First-principles data

* initially clean m-ZrO₂(1̄11) with an adsorbed HBr density of 1.5 × 10¹⁴ cm⁻², reaction HBr(g) → HBr(surface, split or whole), 1.33 nm² cell: rev-vdW-DF2//r2SCAN+rVV10 (remark: not checked against measurements) cumulative average reaction energy up to this coverage, starting from zero -1.95 eV, average reaction energy from 0.8 per nm² to this coverage -1.94 eV
* melt-quenched amorphous InGaZnO₄ (quench rate 270 K/ps), Ga atom (neighbours O at 1.83, 1.86, 1.89 and 1.91 Å; nearest metal Ga at 2.84 Å), defect-free, quenched sample 7: DFT (r2SCAN) (remark: not checked against measurements; a learned potential made the glass) initial-state gallium 1s core-electron binding energy minus its mean value in the film without defects 0.63 eV
* Co at the Σ7 (21-30)[0001] symmetric tilt grain boundary in hcp Ru, substituting for Ru, 1.64 solute atoms per nm²: r2SCAN + Landauer transport (remark: this method missed its lab check on pure metals' clean boundaries; what a magnetic solute adds depends strongly on the functional; the functionals differ on the solute's moment; may not be converged) solute-induced increase in specific grain boundary resistance 0.014 fΩ m², RA 0.590 fΩ m², average electron reflection coefficient 46.4 %, specific Landauer conductance (per unit area) 0.7862 ×10¹⁵ S/m²
* gaseous 1-methylcyclopentadiene (MeCpH), C atom (bonded to 3 H and C), isolated molecule: RPBE ΔSCF on r2SCAN+rVV10 geometries C 1s XPS binding energy on the vacuum scale with single-line experimental calibration 290.66 eV, XPS chemical shift of C 1s vs. C bonded to 4 H in CH₄(g) -0.18 eV
* gas-phase reaction Bi(NMe2)3 → Bi(NMe2)2 + NMe2: a collision-limit estimate on r2SCAN-D4//PBE0-D3(BJ) (remark: not checked against measurements) upper-bound log10 k(p→∞) at 200 °C, with k in s⁻¹ 1.8, upper-bound log10 k(p→∞) at 300 °C, with k in s⁻¹ 5.0, upper-bound log10 k(p→∞) at 400 °C, with k in s⁻¹ 7.3
* wurtzite AlN alloyed with Lu at 33.3% of the cation sites, (0001) film at +2% biaxial strain, one quasi-random Al32Lu16N48 cell, uniform polarization reversal through the layered hexagonal structure: DFT (LDA) (remark: not checked against measurements) ferroelectric switching barrier 166.5 meV per formula unit, ΔE between final and initial polarization states, E_final − E_initial, with dopants kept on their original sites 1.6 meV per formula unit, P_s = ΔP/2 along the c axis 95.4 μC/cm²
* BCl₃ adsorbed on hydroxylated α-Al₂O₃(0001) with 15.3 × 10¹⁴ bridging OH per cm², coverage 0.73 per nm², intact: r2SCAN+rVV10 (remark: not checked against measurements; a bond of the surface opens) ΔE_ads (negative means binding) -1.49 eV
* the gas-phase reaction BiCl2(NHMe) → BiCl2 + NHMe: a collision-limit estimate on r2SCAN-D4//PBE0-D3(BJ) (remark: not checked against measurements) upper-bound log10 k(p→∞) at 200 °C, with k in s⁻¹ -2.7, upper-bound log10 k(p→∞) at 300 °C, with k in s⁻¹ 1.0, upper-bound log10 k(p→∞) at 400 °C, with k in s⁻¹ 3.7